crystal, space group, method, vibrational contribution to the free energy at 50 K [meV/atom], vibrational contribution to the free energy at 100 K [meV/atom], vibrational contribution to the free energy at 200 K [meV/atom], vibrational contribution to the free energy at 298 K [meV/atom], vibrational contribution to the free energy at 600 K [meV/atom], vibrational contribution to the free energy at 1000 K [meV/atom]
rhombohedral Nb₂Ru₃Ge₂, No. 160, r2SCAN, 35, 32, 18, -8, -129, -348
BaCuF4, Cmc21, r2SCAN, 41, 38, 22, -4, -125, -342
CoGa2Se4, I-4, r2SCAN, 30, 25, 5, -26, -165, -409
tetragonal BaInGeF, No. 129, r2SCAN+rVV10, 25, 19, -5, -40, -192, -453
orthorhombic BaCuF₅, No. 71, r2SCAN, 47, 44, 28, 3, -112, -323
trigonal Ti₃O, No. 163, r2SCAN, 55, 54, 45, 28, -63, -241
monoclinic MoSbOF₉, No. 14, r2SCAN+rVV10, 60, 57, 42, 19, -87, -284
tetragonal BaMn₂Sn₂, No. 139, r2SCAN, 21, 15, -11, -49, -209, -481
La(HCO2)3, R3m, r2SCAN, 152, 150, 141, 127, 55, -82
cubic zinc nitride, -, r2SCAN, 52, 50, 37, 15, -91, -287
SrB2S4, Cccm, r2SCAN, 64, 62, 51, 32, -61, -240
LaTaON2, Pmc21, r2SCAN, 60, 58, 46, 26, -72, -258
monazite-type CaSO4, P21/c, r2SCAN, 91, 89, 81, 65, -12, -167
tetragonal BaCa₂Ti₂H₁₄, No. 139, r2SCAN, 151, 150, 146, 137, 92, -10
orthorhombic ruthenium diboride, No. 59, r2SCAN, 88, 88, 83, 72, 9, -127
orthorhombic potassium gallium hydride, No. 62, r2SCAN, 131, 128, 116, 98, 16, -137
orthorhombic TiCu₃, No. 59, r2SCAN, 33, 30, 14, -13, -139, -365
monoclinic barium iodate, No. 15, r2SCAN, 59, 55, 40, 16, -94, -295
sigma-phase Nb₂Al, -, r2SCAN, 39, 37, 23, -1, -117, -329
BiInTeO6, P-31c, r2SCAN, 63, 61, 50, 32, -62, -241
triclinic CuU₃O₁₀, No. 2, r2SCAN, 59, 56, 44, 24, -76, -264
rock salt europium(II) telluride, No. 225, r2SCAN+rVV10, 15, 7, -24, -68, -246, -543
orthorhombic TiGeO₄, No. 65, r2SCAN, 78, 77, 71, 59, -11, -159
monoclinic PTO, No. 13, r2SCAN, 58, 55, 40, 16, -92, -292